DFT results

Compound, experimental value, Theory, Remark, Result
"fcc Al(100) deposited on β-TeO3(11-20), lattice match 2", -, r2SCAN+rVV10, this method failed a lab check: work of separation, work of interfacial separation 6.26 J/m2
"Fm-3m Ag(110) on Fm-3m GeTe(110), fit 4", -, r2SCAN+rVV10, this method failed a lab check: work of separation, work of interfacial separation 1.28 J/m2
rhombohedral BaGeF6(10-10) deposited on cubic NaF(100), -, r2SCAN+rVV10, -, work of interfacial separation 0.320 J/m2; minimum interfacial distance 2.17 Å; interface dipole potential 0.997 eV
cubic Ca3SnO(100) deposited on rock-salt LiI(100), -, r2SCAN+rVV10, -, work of interfacial separation 0.445 J/m2; minimum interfacial distance 1.78 Å; interface dipole potential -0.0286 eV
P63/mmc Tl(0001) on Fm-3m TaN(100), -, r2SCAN+rVV10, -, work of interfacial separation 1.11 J/m2; minimum interfacial distance 3.04 Å; work function difference (film minus the substrate) 0.580 eV
cubic Si(111) deposited on cubic CeO2(111), -, r2SCAN+rVV10, -, work of interfacial separation 3.09 J/m2; minimum interfacial distance 1.66 Å; interface dipole potential -0.122 eV
cubic MgAl2O4(110) deposited on tetragonal InGaSb2(100) [zincblende (110)], -, r2SCAN+rVV10, -, work of interfacial separation 0.559 J/m2; minimum interfacial distance 2.14 Å; interface dipole potential 0.111 eV
fluorite-type NiSi2(111) deposited on orthorhombic RuSb2(010), -, r2SCAN+rVV10, this method failed a lab check: work of separation, work of interfacial separation 1.57 J/m2
Nb(110)–Nb2C(01−11) (anti-CdI2 structure) interface, -, r2SCAN+rVV10, -, work of separation (WoS) 4.16 J/m2; work of adhesion (capped at twice the metal surface energy) 4.16 J/m2; Young's contact angle 47.4 °; separation between the metal and substrate slabs 2.23 Å
orthorhombic BaSi2O5(100) deposited on rhombohedral Al2O3(01-12), -, r2SCAN+rVV10, -, work of interfacial separation 0.859 J/m2; minimum interfacial distance 1.88 Å; interface dipole potential -3.21 eV
Cmcm YGe(001) on Cmcm ZrSi(010), -, r2SCAN+rVV10, -, work of interfacial separation 1.93 J/m2; minimum interfacial distance 2.45 Å; work function difference (film minus the substrate) -1.35 eV
Fm-3m RbH(100) on Pm-3m SrTiO3(100), -, r2SCAN+rVV10, -, work of interfacial separation 1.10 J/m2; minimum interfacial distance 1.90 Å; interface dipole potential -2.76 eV
CuAu(101)–W2C(111) (ζ-Fe2N structure) interface, -, r2SCAN+rVV10, -, work of separation (WoS) 2.99 J/m2; work of adhesion (capped at twice the metal surface energy) 2.81 J/m2; Young's contact angle 0 °; separation between the metal and substrate slabs 1.56 Å
Pnma BiF3(100) on R-3m Sb2Te2Se(0001), -, r2SCAN+rVV10, -, work of interfacial separation 0.351 J/m2; minimum interfacial distance 3.23 Å; interface dipole potential 0.333 eV
In(101)–Al2O3(01−12) (corundum structure) interface, "In on Al2O3: work of adhesion = 0.245 J/m² (liquid metal, at metal's melting point)", r2SCAN+rVV10, this method failed a lab check: a work of adhesion's change between two substrates, work of separation (WoS) 0.570 J/m2; work of adhesion (capped at twice the metal surface energy) 0.574 J/m2; Young's contact angle 83.6 °
tetragonal Mo2B(001) deposited on antifluorite Ir2P(100), -, r2SCAN+rVV10, -, work of interfacial separation 6.85 J/m2; minimum interfacial distance 2.60 Å; work function difference (film minus the substrate) -0.232 eV